First-principles data

* InP (indium(III) phosphide), Pd incorporated on the In sublattice, lowest-energy configuration for each charge state: HSE06 (remark: the spin is unsure) (0/-) defect level above the top of the valence band 0.71 eV, pressure coefficient of the (0/-1) transition level relative to the valence band maximum -3 meV/GPa, d(EC − ET)/dp, 0/-1 level 92 meV/GPa
* silicon-doped c-BN (F-43m) (Si on 1.56% of N sites, 1.3×10²¹ Si atoms per cm³), neutral dopant in a 3m configuration, repeated periodically, cell clamped at the dopant-free r2SCAN lattice, SO coupling ignored: HSE06 on r2SCAN geometries (remark: not checked against measurements; another form is close in energy, and other methods may prefer it) normalized valence-band group velocity (to the undoped band), corrected for dopant-superlattice folding, at the one-hole-per-dopant level 0.83, spectral weight retained by the unfolded valence band at the level one hole per dopant would reach 82 %, Si share of the valence band at the Fermi level for one hole per dopant 0.9 %, fraction of undoped valence-band states on the atom that the dopant replaces, at EF for one hole per dopant 1.3 %
* bare hexagonal La2O3(0001), etch step *OH + *OH → *O + H2O(g) (H2O forming from OH and a neighbouring OH; once the site has reacted with 2 HBr), 1.20 nm² cell: r2SCAN+rVV10 dipole change Δμ per cell along the outward surface normal (TS minus starting surface) 0.02 e Å, highest occupied eigenvalue of the reacted slab, referenced to the vacuum level, with no gas-phase products present -6.51 eV, slab LUMO energy vs. vacuum after reaction, with any gas-phase product removed -2.41 eV, shift in the out-of-plane dipole per cell relative to the pre-step surface (positive toward vacuum, after reaction and loss of any volatile product) -0.07 e Å
* amorphous In-Zn-O with In:Zn = 1:1, Zn atom (bonded to 4 O; 3.37 Å from the defect) at interstitial H (charge -1; as a hydroxyl; nearest metals Zn at 2.4 Å, Zn at 2.5 Å, Zn at 2.6 Å, Zn at 2.8 Å and In at 3.3 Å): r2SCAN (remark: such values missed their lab check; a learned potential made the glass; it may ionize in a larger cell; metals trap two of the electrons, and in HSE06 such forms are almost never as stable as charge +1) ⁶⁷Zn quadrupolar coupling constant C_Q 19.1 MHz, ηQ 0.76
* SiH₃CH₃(ads) → SiH₂CH₃(ads) + H(ads) on Si-terminated CoSi₂(111) at a Cp precoverage of 4.0 nm⁻², A = 1.49 nm²: RPBE//rev-vdW-DF2 (remark: the layer has a lower arrangement that the search missed; the barrier may be too high, as the path starts above the reactants' lowest state; the saddle is mainly another motion than the bond's breaking; the clean surface's cell may differ in width; it binds differently on the clean surface) ΔETS relative to the clean surface (gas-phase reference for both) 1.41 eV
* amorphous In-Ga-O with In:Ga = 1:5, O atom (bonded to 3 Ga at 1.89 to 1.91 Å), defect-free, melt-quenched sample 3: r2SCAN (remark: such values missed their lab check; a learned potential made the glass) ¹⁷O quadrupolar coupling constant C_Q 5.07 MHz, ηQ 0.63
* α-aluminum oxide, interstitial Ni atom, charge -1, spin 1/2, about C1 symmetry, nucleus: Al with 5 O at 1.79 to 2.15 Å and 1 Ni at 2.18 Å, 2.18 Å from the atom with the most spin: PBEsol on HSE06 geometries (remark: this charge is never the stable one) quadrupole coupling constant CQ(²⁷Al) -9.96 MHz, site spin magnetisation (Voronoi-cell integration) 0.020 electrons
* amorphous In-Zn-O with In:Zn = 1:2, In atom (bonded to 5 O; to 6 O without the defect; 2.38 Å from the defect) at an O vacancy (charge 0; the missing O was bonded to 3 In and 2 Zn; nearest metals Zn at 1.6 Å, In at 1.9 Å, In at 2.4 Å, Zn at 2.4 Å and In at 2.7 Å): r2SCAN (remark: not checked against measurements; a learned potential made the glass; includes a lasting rearrangement of the glass; with the core hole its sign may differ) initial-state In 1s core-level binding energy shift relative to the In average in the defect-free film 0.15 eV, In 1s binding energy shift without final-state effects, relative to the same atom in the absence of the defect 0.24 eV
* amorphous mixed oxide of indium, gallium and zinc in the atomic proportions 1:2:1, Ga atom (bonded to 5 O; 3.93 Å from the defect) at an O vacancy holding two H (charge 0; as two H on metals; the missing O was bonded to 2 Ga and 1 Zn; nearest metals Zn at 1.7 Å, Ga at 1.9 Å, Ga at 2.1 Å, Ga at 3.1 Å and Zn at 3.3 Å): r2SCAN (remark: such values missed their lab check; a learned potential made the glass) NQCC C_Q for Ga-71 10.3 MHz, ηQ 0.71
* Ru at the Σ7 (321)[-111] symmetric tilt grain boundary in fcc Cu, 1.05 solute atoms per nm²: r2SCAN (remark: this method missed its lab check) lowest segregation energy E_seg,min with respect to the most stable solute site in bulk Cu (negative if bound) -0.15 eV
* amorphous Al₂O₃ capped with amorphous ZrO₂, O vacancy (charge -1; spin moment 1 μB; 0.1 Å into the amorphous Al2O3 from the interface; nearest its centre are Al at 1.7 Å, Zr at 2.0 Å and Zr at 2.2 Å) in a stack: PBEsol on HSE06 geometries (remark: atoms' shifts narrowly missed their lab check; one small model of the interface) initial-state contribution to the defect-induced O 1s binding-energy shift ΔEB of an individual atom 3.0 Å from the defect center (algebraically 2nd highest of 3 distinct shifts at that distance) -0.28 eV, initial-state O 1s binding-energy shift caused by the defect (mean over 2 atoms 3.0 Å from the defect's centre, the highest in value of 3 sorts there) -0.21 eV, initial-state ΔBE(O 1s) due to the defect (single atom, lower ΔBE of 2 site types 3.1 Å from defect center) -0.28 eV, defect-induced chemical shift of the oxygen 1s binding energy (initial state, one atom, higher-valued of 2 environments at 3.1 Å from the defect centre) -0.10 eV, defect-induced initial-state O 1s core-level shift for one atom 3.3 Å from the defect center -0.32 eV, initial-state ΔBE(O 1s) due to the defect (single atom, lower ΔBE of 2 site types 3.4 Å from defect center) -0.24 eV
* Ru(10-10) with 1.1 F per nm² on its terrace, etch step *RuO + *F → RuOF(g) (the Ru is an adatom, and takes F from the terrace), 0.92 nm² cell: rev-vdW-DF2//r2SCAN+rVV10 (remark: not checked against measurements; its electronic state is in doubt; r2SCAN+rVV10's magnetism here may be an artefact) E(adsorbed product, lowest form found) − E(reactant state) -0.36 eV